1. Pm-3m Ba3SnO(110) on Fm-3m Li3Sb(110): r²SCAN+rVV10 shortest interfacial contact distance 2.89 Å, interface dipole -1.56 eV
2. film of fcc Cu(110) on hexagonal MoTe2(0001), lattice match 2: r²SCAN+rVV10 shortest interfacial contact distance 2.59 Å, interface dipole 0.344 eV
3. film of cubic LaSe(100) on tetragonal Ba2ZrO4(001), lattice match 2: r²SCAN+rVV10 shortest interfacial contact distance 2.44 Å, interface dipole 1.83 eV
4. film of hexagonal Re(10-10) on tetragonal CuGaTe2(110): r²SCAN+rVV10 shortest interfacial contact distance 2.55 Å, interface dipole 0.371 eV
5. film of B2 PrCd(110) on B1 KF(100), lattice match 2: r²SCAN+rVV10 shortest interfacial contact distance 2.53 Å, interface dipole 3.30 eV
6. film of face-centered cubic Rh(110) on monoclinic Sr2B2O5(001): r²SCAN+rVV10 shortest interfacial contact distance 2.14 Å, interface dipole 2.05 eV
7. Fm-3m Ag(110) on P3121 AlAsO4(01-12), fit 2: r²SCAN+rVV10 shortest interfacial contact distance 2.22 Å, interface dipole -2.70 eV
8. film of monoclinic MoO2(100) on tetragonal TaAs(001): r²SCAN+rVV10 shortest interfacial contact distance 1.99 Å, work function of MoO2 minus that of TaAs 0.0998 eV
9. film of trigonal SiTe2(10-10) on orthorhombic BaB2Se6(001): r²SCAN+rVV10 shortest interfacial contact distance 3.49 Å, interface dipole -0.197 eV
10. film of SiC(110) (F-43m) on skutterudite CoSb3(110): r²SCAN+rVV10 shortest interfacial contact distance 1.98 Å
11. Fm-3m Rh2P(110) on Cc Cu2SnS3(010): r²SCAN+rVV10 shortest interfacial contact distance 2.32 Å, interface dipole 0.0448 eV
12. film of B35 CoSn(0001) on rhombohedral YOF(0001), lattice match 2: r²SCAN+rVV10 shortest interfacial contact distance 2.65 Å, interface dipole 0.450 eV